DFT results

| Formula | Space group | Case | Theory | Remark | Result |
|---|---|---|---|---|---|
| TiW2C2 | Immm | - | BEEF-vdW | - | electronic density of states near the Fermi level (within about 0.2 eV) 0.424 states/eV per atom |
| V2TaSn | Cmcm | -1.5% biaxial strain in the (001) plane | BLYP | - | electronic density of states near the Fermi level (within about 0.2 eV) 0.920 states/eV per atom |
| Ga2AlN2P | P3m1 | -2% biaxial strain in the (11-20) plane | HSEsol | - | electronic density of states near the Fermi level (within about 0.2 eV) 0.032 states/eV per atom |
| Ta2PtAg3 | R-3m | - | r2SCAN+SOC | - | electronic density of states near the Fermi level (within about 0.2 eV) 1.135 states/eV per atom |
| SrAgZn2Al | Imm2 | - | PBEsol | - | electronic density of states near the Fermi level (within about 0.2 eV) 0.530 states/eV per atom; arithmetic mean of the Voigt and Reuss shear moduli 23.12 GPa; Young's modulus (Voigt–Reuss–Hill average) 61.60 GPa; isotropically averaged Drude plasma energy 5.896 eV; orientationally averaged ρλ figure of merit 10.96 10⁻¹⁶ Ω m²; ν_H 0.332 |
| Ta4Ge3Sn | Pm | - | WC | - | electronic density of states near the Fermi level (within about 0.2 eV) 0.561 states/eV per atom |
| Y3Co2Ga | P4/mmm | -2.25% biaxial strain in the (001) plane | LDA | - | electronic density of states near the Fermi level (within about 0.2 eV) 0.645 states/eV per atom; spin polarisation of the electronic states near the Fermi level 7.45 %; largest on-site spin moment 0.570 Bohr magnetons |
| RuCuAl | P-3m1 | - | PBEsol | - | electronic density of states near the Fermi level (within about 0.2 eV) 0.594 states/eV per atom; arithmetic mean of the Voigt and Reuss shear moduli 81.45 GPa; Young's modulus (Voigt–Reuss–Hill average) 214.6 GPa; elastic tensor component C11 338.1 GPa; elastic tensor component C12 136.0 GPa; elastic tensor component C13 105.4 GPa |
| Ag2ScPd2 | C2/m | - | HSE03 | - | electronic density of states near the Fermi level (within about 0.2 eV) 0.370 states/eV per atom |
| Sn2PbSi | P3m1 | at 4.5 GPa | r2SCAN | - | electronic density of states near the Fermi level (within about 0.2 eV) 0.163 states/eV per atom |
| RuRhAl2 | Fm-3m | on the lattice of RuNiAl2 | optB88-vdW | - | electronic density of states near the Fermi level (within about 0.2 eV) 0.271 states/eV per atom; average band velocity magnitude at E_F 8.535 10⁵ m/s |
| Hf2RuCu | Fm-3m | +1.6% uniaxial strain along [110], other dimensions held | HSE06 | - | electronic density of states near the Fermi level (within about 0.2 eV) 0.512 states/eV per atom; average band velocity magnitude at E_F 3.992 10⁵ m/s; total energy per atom referenced to zero strain 3.464 meV per atom; uniaxial stress σ (positive in tension) 3.916 GPa |
| CsAgAsCl6 | C2 | +1% uniaxial strain along [001] | HSE03 | doubtful: the average over energy may be far from the value at the Fermi level itself, and can even change the other way | electronic density of states near the Fermi level (within about 0.2 eV) 0.525 states/eV per atom |
| MoTaC2 | P63/mmc | - | LDA | - | electronic density of states near the Fermi level (within about 0.2 eV) 0.448 states/eV per atom |
| AuCu | Pmmn | - | r2SCAN | - | electronic density of states near the Fermi level (within about 0.2 eV) 0.254 states/eV per atom; average band velocity magnitude at E_F 10.28 10⁵ m/s; isotropically averaged Drude plasma energy 7.801 eV; orientationally averaged ρλ figure of merit 9.428 10⁻¹⁶ Ω m² |
| W8Hg | I4/mmm | +1.2% uniaxial strain along [001] | HISS | - | electronic density of states near the Fermi level (within about 0.2 eV) 0.511 states/eV per atom; total energy per atom referenced to zero strain 2.639 meV per atom; uniaxial stress σ (positive in tension) 4.545 GPa |